Relaxed structures from a DFT study of these cases:
- a C vacancy with added H near the interface of SiO2 on the polar faces of 4H-SiC
- a C vacancy near the interface of SiO2 on the polar faces of 4H-SiC

They can include metastable forms and reference structures, such as a clean host or a free molecule. Learned potentials proposed many of the starting structures, and made any amorphous part.

A periodic cell (C90H9O63Si120, net moment 1 μB), relaxed in r2SCAN:
282
Lattice="11.0972 0 0 -0.4268 11.089 0 -0.8096 0.6209 25.9901" pbc="T T T"
C 4.073 4.638 0.502
C 4.942 1.638 0.642
C 3.182 7.628 0.621
C 7.974 1.043 0.725
C 0.985 5.304 0.72
C 6.169 6.867 0.692
C 8.289 9.03 0.692
C 10.866 0.113 0.754
C 1.899 2.384 0.752
C 10.028 3.054 0.775
C 7.046 3.894 0.765
C 9.197 6.071 0.803
C 0.198 8.292 0.795
C 5.315 9.82 0.776
C 2.33 10.562 0.751
Si 3.638 2.901 1.23
Si 2.766 5.856 1.165
Si 6.609 2.178 1.336
Si 5.751 5.134 1.285
Si 7.866 7.325 1.342
Si 4.889 8.089 1.325
Si 1.909 8.821 1.338
Si 7.046 10.324 1.26
Si 1.474 0.663 1.373
Si 0.62 3.581 1.376
Si 8.752 4.322 1.376
Si -0.211 6.589 1.426
Si 9.997 9.502 1.368
Si 4.045 11.046 1.355
Si 9.649 1.366 1.482
C 2.764 5.846 3.122
C 6.611 2.156 3.223
C 3.635 2.901 3.158
C 8.754 4.364 3.246
C 5.742 5.117 3.185
C 7.89 7.324 3.224
C 4.89 8.078 3.21
C 1.921 8.81 3.228
C 7.049 10.315 3.181
C 4.049 11.041 3.235
C 1.487 0.671 3.254
C 9.622 1.389 3.315
C 0.637 3.612 3.255
C -0.205 6.577 3.28
C 10.016 9.524 3.251
Si 6.186 0.432 3.849
Si 5.325 3.392 3.831
Si 2.36 4.127 3.821
Si 7.453 5.599 3.842
Si 4.462 6.347 3.816
Si 1.512 7.077 3.847
Si 6.604 8.574 3.827
Si 3.202 1.183 3.856
Si 0.229 1.898 3.912
Si 8.322 2.638 3.866
Si 10.465 4.848 3.881
Si 9.596 7.808 3.88
Si 3.621 9.314 3.864
Si 0.634 10.03 3.876
Si 8.741 10.754 3.887
C 6.188 0.424 5.742
C 8.332 2.641 5.737
C 5.333 3.388 5.73
C 2.368 4.125 5.74
C 7.457 5.6 5.734
C 4.465 6.352 5.721
C 1.51 7.08 5.745
C 6.601 8.568 5.727
C 3.204 1.179 5.765
C 0.225 1.9 5.786
C 10.469 4.855 5.759
C 9.598 7.811 5.764
C 3.623 9.317 5.764
C 0.636 10.035 5.773
C 8.738 10.758 5.769
Si 6.623 2.15 6.334
Si 5.74 5.121 6.347
Si 1.501 0.673 6.407
Si 9.602 1.4 6.368
Si 3.645 2.891 6.402
Si 0.662 3.63 6.38
Si 8.752 4.368 6.351
Si 2.777 5.849 6.383
Si -0.2 6.584 6.367
Si 7.876 7.332 6.355
Si 4.895 8.075 6.371
Si 1.922 8.805 6.392
Si 10.023 9.536 6.395
Si 7.026 10.28 6.385
Si 4.059 11.043 6.404
C 9.608 1.395 8.239
C 6.662 2.155 8.185
C 8.762 4.374 8.226
C 5.73 5.126 8.228
C -0.2 6.589 8.244
C 7.867 7.339 8.232
C 1.5 0.675 8.302
C 3.662 2.881 8.324
C 0.671 3.627 8.26
C 2.768 5.846 8.284
C 4.89 8.073 8.271
C 1.919 8.808 8.284
C 10.019 9.54 8.28
C 7.019 10.281 8.277
C 4.063 11.047 8.319
Si 10.056 3.11 8.84
Si 7.022 3.889 8.788
Si 9.173 6.126 8.82
Si 7.907 0.919 8.877
Si 1.944 2.401 8.941
Si 4.041 4.613 8.93
Si 1.059 5.349 8.914
Si 6.166 6.84 8.885
Si 3.19 7.57 8.924
Si 0.203 8.306 8.905
Si 8.299 9.051 8.9
Si 5.31 9.793 8.934
Si 2.35 10.533 8.932
Si -0.649 11.269 8.907
Si 5.034 1.687 8.969
C 6.972 3.879 10.632
C 10.034 3.095 10.701
C 9.144 6.123 10.669
C 7.854 0.921 10.779
C 1.899 2.404 10.848
C 4.012 4.626 10.838
C 1.03 5.34 10.828
C 6.146 6.833 10.784
C 3.168 7.568 10.835
C 0.163 8.284 10.798
C 8.27 9.048 10.796
C 5.278 9.785 10.845
C 2.274 10.493 10.821
C -0.69 11.275 10.8
Si 8.711 4.357 11.08
Si 6.49 2.168 11.23
Si 1.444 0.67 11.429
Si 9.551 1.427 11.438
Si 5.751 5.092 11.383
Si -0.287 6.553 11.407
Si 7.859 7.3 11.39
Si 1.853 8.775 11.441
Si 9.987 9.541 11.401
Si 6.993 10.289 11.436
Si 0.578 3.62 11.467
Si 2.732 5.847 11.476
Si 4.875 8.049 11.482
H 4.232 1.382 11.556
Si 3.527 2.965 11.624
Si 3.921 10.877 11.599
C 8.687 4.333 12.802
C 1.433 0.667 13.287
C 6.492 2.14 13.251
C 5.771 5.066 13.26
C -0.332 6.515 13.315
C 7.861 7.261 13.289
C 1.83 8.774 13.32
C 9.976 9.549 13.272
C 6.979 10.271 13.325
C 9.528 1.442 13.414
C 0.51 3.615 13.421
C 2.735 5.849 13.385
C 4.88 8.034 13.426
C 3.956 10.912 13.498
C 3.502 2.937 13.556
Si 8.268 2.853 13.808
Si 7.583 5.423 13.791
Si 6.117 0.414 13.945
Si 5.295 3.396 13.945
Si 10.131 4.768 13.855
Si 4.513 6.277 13.934
Si 1.369 7.056 13.927
Si 9.553 7.804 13.858
Si 0.573 10.031 13.907
Si 8.683 10.769 13.929
Si 3.112 1.131 14.009
Si 0.17 1.864 14.003
Si 6.624 8.517 13.972
Si 2.173 4.199 14.094
Si 3.506 9.168 14.087
C 8.63 4.365 15.126
H 1.213 7.13 15.376
O 9.498 7.944 15.49
O 6.073 0.505 15.564
O 2.903 1.017 15.638
O 5.524 3.596 15.577
O 4.752 6.125 15.561
O 6.954 8.568 15.606
O 0.623 10.198 15.555
O 8.698 10.522 15.564
O 0.372 1.643 15.666
O 1.875 4.501 15.699
O 3.273 8.883 15.694
Si 8.453 9.013 16.14
Si 1.473 0.532 16.249
H 8.59 4.38 16.212
Si 5.154 4.867 16.514
Si 6.198 0.764 17.14
H 10.362 1.756 17.093
Si 2.356 5.104 17.131
O 2.416 6.717 17.158
Si 3.043 8.213 17.162
O 7.423 1.795 17.343
O 3.835 4.498 17.377
O 6.233 5.254 17.65
O 4.858 1.464 17.745
O 8.735 8.973 17.707
O 4.514 8.16 17.817
O 6.034 10.403 17.837
O 1.181 11.492 17.848
O 9.994 1.538 17.962
O 2.058 9.088 18.102
Si 8.587 2.163 18.399
O 1.476 4.556 18.371
O 8.708 3.786 18.522
Si 5.555 9.07 18.635
O 8.936 6.496 18.71
Si 8.373 8.002 18.946
O 6.761 8.074 19.041
Si 1.454 10.321 18.963
Si 4.534 2.21 19.153
O 2.967 2.575 19.308
Si 5.856 5.036 19.251
O 5.454 3.486 19.43
Si 8.684 5.088 19.489
Si 1.862 3.679 19.69
H 4.804 5.937 19.712
O 0.04 10.02 19.668
O 8.148 1.462 19.791
O 4.845 9.559 19.986
O 7.203 5.239 20.128
O 0.504 2.984 20.236
O 2.49 10.669 20.183
O 4.965 1.157 20.292
O 9.017 8.607 20.286
O 9.78 4.877 20.652
Si 4.046 10.764 20.68
Si 10.068 9.702 20.834
O 2.425 4.631 20.906
Si 8.653 1.178 21.293
Si -0.542 3.615 21.317
O 9.242 11.002 21.331
O 9.489 2.495 21.751
O 1.06 6.708 21.754
O -0.244 9.033 22.084
O 7.334 0.934 22.216
Si 1.643 5.253 22.19
O 4.506 10.668 22.232
O 0.386 4.241 22.514
Si 0.199 7.647 22.757
Si 5.613 11.519 23.073
O 9.973 6.799 23.197
O 2.526 5.518 23.521
O 5.221 1.569 23.841
O 1.149 7.929 24.045
O 8.842 4.466 24.095
O 4.112 3.706 24.217
O 9.788 2.039 24.315
O 5.086 5.993 24.305
O 3.946 8.186 24.262
O 6.689 8.246 24.271
O 2.402 10.122 24.33
O 8.713 10.386 24.324
O 6.16 10.647 24.306
O 0.01 11.231 24.326
O 2.622 1.591 24.364
Si 9.603 5.881 24.467
Si 3.685 5.181 24.607
Si 4.075 2.212 24.75
Si 5.331 7.517 24.813
Si 2.452 8.566 24.762
Si 7.325 9.673 24.829
Si 1.508 11.322 24.899
Si 9.645 11.629 24.88
Si 8.814 3.126 25.039
O 7.463 2.142 25.315
O -0.08 5.669 25.28
O 8.565 6.776 25.346
H 1.009 3.016 25.647
H 6.267 4.503 25.661
H -0.629 8.867 25.69
H 4.471 10.452 25.674

A periodic cell (C90H9O63Si120, net moment 1 μB), relaxed in r2SCAN:
282
Lattice="11.0972 0 0 -0.4268 11.089 0 -0.8096 0.6209 25.9901" pbc="T T T"
C 4.07 4.628 0.501
C 4.938 1.629 0.637
C 3.18 7.617 0.616
C 10.861 0.102 0.749
C 7.971 1.033 0.721
C 1.895 2.375 0.749
C 0.981 5.294 0.718
C 6.168 6.855 0.688
C 8.286 9.018 0.687
C 2.326 10.551 0.745
C 10.024 3.044 0.773
C 7.043 3.882 0.763
C 9.193 6.059 0.803
C 0.192 8.279 0.79
C 5.312 9.808 0.769
Si 3.633 2.891 1.226
Si 2.762 5.846 1.163
Si 6.606 2.167 1.332
Si 5.749 5.122 1.284
Si 7.863 7.312 1.34
Si 4.887 8.076 1.319
Si 1.904 8.809 1.33
Si 7.044 10.312 1.254
Si 4.042 11.034 1.348
Si 1.469 0.653 1.367
Si 0.614 3.572 1.373
Si 8.748 4.31 1.376
Si -0.216 6.577 1.426
Si 9.993 9.49 1.364
Si 9.644 1.356 1.479
C 2.759 5.836 3.118
C 1.48 0.66 3.248
C 6.606 2.143 3.219
C 3.628 2.891 3.154
C 8.746 4.35 3.249
C 5.738 5.103 3.184
C 7.886 7.309 3.223
C 4.889 8.061 3.203
C 1.913 8.797 3.219
C 10.011 9.512 3.247
C 7.047 10.301 3.174
C 4.044 11.026 3.227
C 9.616 1.378 3.314
C 0.628 3.602 3.253
C -0.212 6.564 3.281
Si 6.184 0.417 3.839
Si 3.196 1.17 3.845
Si 5.32 3.378 3.83
Si 2.349 4.119 3.814
Si 7.447 5.585 3.845
Si 4.458 6.331 3.814
Si 1.506 7.065 3.845
Si 6.602 8.561 3.823
Si 3.616 9.294 3.848
Si 0.223 1.888 3.91
Si 8.315 2.625 3.87
Si 10.454 4.837 3.885
Si 9.591 7.796 3.88
Si 0.63 10.019 3.871
Si 8.738 10.742 3.883
C 6.187 0.403 5.727
C 8.32 2.625 5.745
C 5.325 3.369 5.732
C 2.351 4.119 5.729
C 7.448 5.585 5.74
C 4.461 6.33 5.72
C 1.501 7.069 5.745
C 6.6 8.553 5.723
C 3.618 9.287 5.739
C 3.199 1.164 5.75
C 0.216 1.892 5.786
C 10.45 4.844 5.768
C 9.593 7.801 5.763
C 0.634 10.026 5.768
C 8.738 10.747 5.765
Si 6.611 2.124 6.339
Si 1.497 0.666 6.401
Si 9.596 1.388 6.374
Si 3.625 2.884 6.382
Si 0.648 3.624 6.38
Si 8.732 4.351 6.369
Si 5.734 5.098 6.358
Si 2.769 5.838 6.38
Si -0.21 6.575 6.371
Si 7.872 7.317 6.357
Si 4.894 8.053 6.36
Si 1.92 8.796 6.386
Si 10.022 9.526 6.392
Si 7.03 10.265 6.379
Si 4.055 11.009 6.359
C 9.6 1.383 8.248
C 6.632 2.11 8.203
C 5.724 5.095 8.247
C -0.211 6.585 8.25
C 7.867 7.321 8.233
C 4.062 10.988 8.245
C 1.501 0.677 8.296
C 3.626 2.88 8.292
C 0.649 3.629 8.262
C 8.727 4.347 8.253
C 2.76 5.841 8.282
C 4.897 8.046 8.257
C 1.922 8.808 8.283
C 10.025 9.534 8.277
C 7.033 10.263 8.27
Si 4.942 1.621 8.85
Si 6.979 3.828 8.835
Si 9.162 6.104 8.83
Si 7.902 0.896 8.897
Si 1.92 2.411 8.939
Si 10.039 3.102 8.85
Si 4.025 4.604 8.934
Si 1.05 5.351 8.915
Si 6.17 6.812 8.89
Si 3.196 7.569 8.916
Si 0.212 8.307 8.903
Si 8.313 9.032 8.899
Si 5.333 9.761 8.908
Si 2.368 10.543 8.915
Si -0.641 11.264 8.909
C 10.013 3.092 10.713
C 6.883 3.736 10.693
C 9.14 6.09 10.679
C 7.924 0.868 10.806
C 3.985 4.669 10.848
C 1.027 5.363 10.828
C 6.166 6.79 10.79
C 3.191 7.601 10.825
C 0.22 8.32 10.795
C 8.324 9.015 10.797
C 5.362 9.726 10.81
C 2.432 10.625 10.809
C -0.634 11.274 10.804
C 1.847 2.456 10.852
Si 8.666 4.31 11.104
Si 1.502 0.707 11.426
Si 6.544 1.959 11.442
H 4.428 2.093 11.407
Si 5.738 5.055 11.406
Si -0.275 6.576 11.404
Si 7.877 7.279 11.395
Si 1.934 8.86 11.426
Si 10.03 9.546 11.403
Si 7.056 10.24 11.438
Si 9.598 1.414 11.456
Si 0.541 3.653 11.471
Si 2.724 5.901 11.475
Si 4.91 8.037 11.47
Si 4.21 11.025 11.504
Si 3.405 3.091 11.665
C 8.689 4.343 12.827
C 1.465 0.701 13.283
C 5.778 5.083 13.286
C -0.31 6.551 13.308
C 7.88 7.273 13.295
C 1.869 8.833 13.297
C 10.007 9.569 13.276
C 7.012 10.278 13.332
C 9.562 1.458 13.436
C 6.567 2.164 13.392
C 0.517 3.652 13.429
C 2.742 5.893 13.389
C 4.904 8.064 13.415
C 4.019 11.007 13.429
C 3.491 2.999 13.594
Si 7.598 5.443 13.811
Si 8.313 2.882 13.879
Si 10.148 4.809 13.859
Si 4.522 6.312 13.94
Si 1.391 7.115 13.912
Si 9.573 7.827 13.861
Si 0.603 10.068 13.9
Si 8.715 10.783 13.941
Si 6.16 0.427 13.994
Si 3.142 1.173 13.994
Si 0.201 1.894 14.007
Si 5.309 3.425 13.994
Si 6.647 8.531 13.975
Si 3.544 9.237 14.043
Si 2.168 4.253 14.122
C 8.681 4.419 15.153
H 1.226 7.218 15.358
O 9.516 7.958 15.494
O 0.645 10.228 15.549
O 6.073 0.415 15.613
O 2.949 1.014 15.624
O 5.517 3.634 15.623
O 4.761 6.171 15.569
O 6.969 8.573 15.611
O 8.718 10.53 15.575
O 0.42 1.681 15.667
O 1.854 4.568 15.718
O 3.315 8.954 15.66
Si 8.466 9.02 16.147
Si 1.512 0.557 16.242
H 8.666 4.459 16.239
Si 5.152 4.922 16.538
H 10.389 1.784 17.102
Si 2.35 5.174 17.143
O 2.424 6.787 17.137
Si 3.075 8.275 17.128
Si 6.216 0.756 17.17
O 7.432 1.804 17.331
O 3.827 4.564 17.393
O 6.229 5.305 17.675
O 8.73 8.971 17.716
O 1.623 0.441 17.845
O 4.87 1.462 17.755
O 4.543 8.199 17.788
O 6.08 10.425 17.909
O 10.004 1.554 17.96
O 2.1 9.148 18.081
Si 8.593 2.173 18.394
O 1.481 4.624 18.391
O 8.706 3.795 18.526
O 8.932 6.498 18.714
Si 5.565 9.08 18.66
Si 8.373 8.003 18.956
Si 1.465 10.354 18.956
O 6.762 8.078 19.078
Si 4.538 2.223 19.153
O 2.974 2.608 19.286
Si 5.859 5.054 19.272
O 5.465 3.497 19.419
Si 8.684 5.093 19.498
Si 1.873 3.711 19.686
O 0.049 10.025 19.651
O 8.153 1.467 19.784
H 4.805 5.942 19.754
O 4.812 9.557 19.994
O 7.208 5.243 20.148
O 0.515 3.006 20.222
O 2.48 10.7 20.193
O 4.958 1.173 20.3
O 9.033 8.606 20.289
O 9.785 4.884 20.656
Si 4.037 10.779 20.686
Si 10.083 9.707 20.824
O 2.44 4.64 20.917
Si 8.662 1.18 21.285
Si -0.533 3.62 21.311
O 9.254 11.006 21.319
O 9.503 2.494 21.741
O 1.057 6.708 21.753
O -0.231 9.037 22.076
O 7.344 0.935 22.212
Si 1.646 5.257 22.195
O 4.508 10.679 22.234
O 0.393 4.239 22.513
Si 0.196 7.648 22.754
Si 5.621 11.524 23.072
O 9.969 6.803 23.197
O 2.523 5.527 23.528
O 5.231 1.575 23.842
O 1.143 7.925 24.045
O 8.843 4.458 24.091
O 4.095 3.698 24.21
O 9.785 2.03 24.31
O 5.086 5.981 24.304
O 3.944 8.173 24.258
O 6.685 8.239 24.265
O 2.402 10.112 24.326
O 8.714 10.374 24.319
O 6.164 10.644 24.301
O 0.008 11.224 24.32
O 2.624 1.577 24.356
Si 9.6 5.877 24.463
Si 3.682 5.175 24.608
Si 4.074 2.205 24.746
Si 5.33 7.505 24.81
Si 2.45 8.556 24.758
Si 7.324 9.663 24.824
Si 1.507 11.311 24.893
Si 9.643 11.619 24.875
Si 8.813 3.118 25.035
O 7.462 2.133 25.312
O -0.084 5.663 25.277
O 8.557 6.763 25.345
H 1.003 3.009 25.644
H 6.265 4.494 25.659
H -0.638 8.851 25.685
H 4.469 10.438 25.667

A periodic cell (C90H9O63Si120, charge +1), relaxed in r2SCAN:
282
Lattice="11.0972 0 0 -0.4268 11.089 0 -0.8096 0.6209 25.9901" pbc="T T T"
C 4.064 4.613 0.505
C 4.932 1.615 0.64
C 3.172 7.602 0.618
C 7.963 1.019 0.726
C 0.973 5.28 0.72
C 6.16 6.84 0.691
C 8.277 9.005 0.689
C 2.318 10.538 0.748
C 10.852 0.09 0.752
C 1.888 2.361 0.754
C 10.017 3.03 0.778
C 7.036 3.868 0.77
C 9.185 6.044 0.808
C 0.183 8.265 0.792
C 5.305 9.794 0.772
Si 3.628 2.877 1.226
Si 2.755 5.83 1.161
Si 6.597 2.153 1.335
Si 5.741 5.107 1.285
Si 7.855 7.299 1.339
Si 4.88 8.061 1.317
Si 1.895 8.795 1.327
Si 7.036 10.299 1.254
Si 4.034 11.021 1.347
Si 1.46 0.639 1.366
Si 0.608 3.558 1.374
Si 8.74 4.295 1.381
Si -0.224 6.563 1.426
Si 9.983 9.477 1.362
Si 9.635 1.343 1.482
C 2.752 5.818 3.123
C 6.596 2.128 3.228
C 3.622 2.875 3.16
C 5.732 5.086 3.191
C 7.878 7.295 3.227
C 4.881 8.045 3.205
C 1.903 8.78 3.22
C 10.002 9.498 3.249
C 7.037 10.288 3.18
C 4.035 11.011 3.231
C 1.47 0.646 3.252
C 9.604 1.366 3.323
C 0.622 3.587 3.26
C 8.738 4.333 3.259
C -0.221 6.548 3.284
Si 6.174 0.404 3.842
Si 3.186 1.156 3.843
Si 5.312 3.362 3.833
Si 2.345 4.1 3.817
Si 7.44 5.571 3.846
Si 4.451 6.315 3.811
Si 1.498 7.046 3.839
Si 6.594 8.548 3.821
Si 3.606 9.277 3.841
Si 0.211 1.874 3.911
Si 8.3 2.609 3.88
Si 10.447 4.82 3.886
Si 9.583 7.782 3.877
Si 0.62 10.004 3.866
Si 8.729 10.729 3.884
C 6.172 0.39 5.74
C 5.317 3.354 5.745
C 2.351 4.095 5.745
C 7.443 5.572 5.747
C 4.456 6.313 5.722
C 1.493 7.045 5.741
C 6.592 8.542 5.728
C 3.606 9.265 5.734
C 3.187 1.147 5.755
C 0.202 1.877 5.793
C 8.298 2.608 5.769
C 10.445 4.825 5.774
C 9.587 7.787 5.766
C 0.624 10.01 5.768
C 8.728 10.735 5.771
Si 4.037 10.984 6.346
Si 1.482 0.651 6.394
Si 9.581 1.374 6.38
Si 6.585 2.108 6.363
Si 3.626 2.859 6.392
Si 0.645 3.605 6.384
Si 8.728 4.338 6.37
Si 5.73 5.086 6.357
Si 2.765 5.819 6.377
Si -0.216 6.557 6.365
Si 7.867 7.307 6.354
Si 4.886 8.037 6.35
Si 1.907 8.771 6.37
Si 10.013 9.513 6.388
Si 7.021 10.255 6.378
C -0.216 6.565 8.249
C 7.863 7.318 8.237
C 4.029 10.943 8.23
C 1.482 0.663 8.294
C 9.58 1.378 8.264
C 6.584 2.093 8.264
C 3.64 2.844 8.334
C 0.654 3.61 8.275
C 8.727 4.336 8.26
C 5.725 5.087 8.255
C 2.761 5.818 8.283
C 4.888 8.027 8.251
C 1.901 8.77 8.266
C 10.014 9.525 8.28
C 7.021 10.263 8.278
Si 6.984 3.831 8.834
Si 9.159 6.102 8.826
Si 7.879 0.9 8.909
Si 4.898 1.522 8.913
Si 1.931 2.39 8.944
Si 10.044 3.093 8.855
Si 4.033 4.591 8.934
Si 1.052 5.337 8.914
Si 6.168 6.811 8.884
Si 3.187 7.55 8.907
Si 0.194 8.288 8.896
Si 8.302 9.034 8.898
Si 5.321 9.738 8.884
Si 2.321 10.495 8.88
Si -0.66 11.257 8.906
C 10.055 3.098 10.726
C 6.95 3.843 10.699
C 9.152 6.123 10.68
C 7.855 0.929 10.835
C 4.013 4.688 10.848
C 1.042 5.359 10.833
C 6.168 6.832 10.787
C 3.185 7.599 10.82
C 0.191 8.307 10.791
C 8.301 9.054 10.799
C 5.334 9.753 10.79
C 2.323 10.543 10.771
C -0.664 11.289 10.806
C 1.96 2.426 10.868
Si 8.735 4.364 11.115
Si 4.052 10.976 11.349
Si 1.484 0.691 11.424
Si 5.756 5.121 11.416
Si -0.268 6.578 11.409
Si 7.878 7.31 11.396
Si 1.891 8.822 11.415
Si 10.015 9.553 11.405
Si 7.021 10.271 11.447
Si 9.596 1.437 11.478
Si 6.704 2.222 11.533
Si 0.602 3.649 11.487
Si 2.733 5.907 11.479
Si 4.899 8.058 11.462
H 4.863 2.416 11.586
Si 3.51 3.123 11.694
C 8.72 4.358 12.841
C 1.468 0.706 13.275
C 5.797 5.11 13.292
C -0.298 6.564 13.312
C 7.889 7.292 13.293
C 1.867 8.841 13.287
C 10.007 9.581 13.275
C 7.011 10.299 13.332
C 4.026 11.066 13.311
C 6.604 2.205 13.42
C 0.544 3.659 13.434
C 2.757 5.906 13.393
C 4.909 8.088 13.401
C 9.577 1.474 13.454
C 3.523 3.01 13.6
Si 7.621 5.467 13.817
Si 8.363 2.91 13.922
Si 10.179 4.829 13.87
Si 4.534 6.34 13.947
Si 1.401 7.127 13.919
Si 9.582 7.842 13.866
Si 0.604 10.075 13.901
Si 8.72 10.794 13.949
Si 6.158 0.446 13.964
Si 3.148 1.183 13.971
Si 0.223 1.902 14.015
Si 5.331 3.463 14.026
Si 6.652 8.549 13.977
Si 3.547 9.259 14.007
Si 2.186 4.269 14.131
C 8.708 4.445 15.169
H 1.229 7.234 15.362
O 9.52 7.969 15.494
O 0.644 10.235 15.546
O 6.01 0.448 15.575
O 2.972 0.988 15.595
O 5.543 3.68 15.643
O 4.784 6.209 15.569
O 6.973 8.585 15.606
O 3.329 9.001 15.628
O 8.715 10.539 15.578
O 0.454 1.696 15.666
O 1.871 4.578 15.72
Si 1.531 0.558 16.241
Si 8.469 9.029 16.155
H 8.688 4.484 16.255
Si 5.167 4.97 16.559
Si 6.208 0.765 17.143
H 10.412 1.822 17.13
Si 2.358 5.206 17.147
O 2.432 6.818 17.099
Si 3.086 8.307 17.103
O 7.44 1.798 17.29
O 3.837 4.604 17.392
O 6.239 5.355 17.693
O 8.739 8.976 17.718
O 1.634 0.456 17.84
O 4.873 1.468 17.75
O 4.552 8.216 17.756
O 6.09 10.426 17.852
O 9.998 1.555 17.961
O 2.11 9.175 18.054
Si 8.581 2.17 18.383
O 1.488 4.66 18.39
O 8.684 3.794 18.513
Si 5.574 9.096 18.634
O 8.925 6.494 18.698
Si 8.375 8 18.955
Si 1.468 10.363 18.954
Si 4.543 2.239 19.146
O 6.763 8.092 19.062
O 2.981 2.635 19.257
Si 5.866 5.071 19.29
O 5.479 3.509 19.391
Si 8.686 5.091 19.491
O 0.053 10.022 19.641
Si 1.878 3.728 19.68
O 8.131 1.458 19.767
H 4.807 5.948 19.781
O 4.821 9.592 19.956
O 0.524 3.01 20.202
O 7.218 5.25 20.161
O 2.482 10.707 20.187
O 4.949 1.197 20.302
O 9.042 8.593 20.284
O 9.796 4.879 20.636
Si 4.041 10.795 20.676
Si 10.086 9.702 20.818
O 2.444 4.645 20.917
Si 8.655 1.174 21.268
Si -0.528 3.613 21.296
O 9.247 11 21.298
O 9.503 2.487 21.715
O 1.05 6.702 21.756
O -0.232 9.034 22.072
O 7.344 0.932 22.206
Si 1.642 5.253 22.196
O 4.514 10.674 22.219
O 0.392 4.228 22.503
Si 0.187 7.642 22.755
Si 5.623 11.518 23.067
O 9.961 6.796 23.2
O 2.515 5.518 23.533
O 5.227 1.562 23.841
O 1.131 7.917 24.048
O 8.836 4.447 24.094
O 4.088 3.685 24.213
O 9.772 2.016 24.307
O 5.082 5.966 24.309
O 3.937 8.159 24.261
O 6.679 8.225 24.269
O 2.4 10.1 24.331
O 8.71 10.357 24.322
O 6.161 10.633 24.296
O 0.001 11.213 24.324
O 2.618 1.565 24.36
Si 9.592 5.866 24.463
Si 3.675 5.162 24.608
Si 4.069 2.191 24.744
Si 5.324 7.491 24.81
Si 2.443 8.543 24.757
Si 7.317 9.65 24.823
Si 1.501 11.298 24.893
Si 9.634 11.607 24.874
Si 8.805 3.106 25.035
O 7.454 2.12 25.319
O -0.093 5.648 25.28
O 8.549 6.747 25.351
H 0.998 2.995 25.648
H 6.259 4.479 25.665
H -0.648 8.836 25.687
H 4.462 10.426 25.669
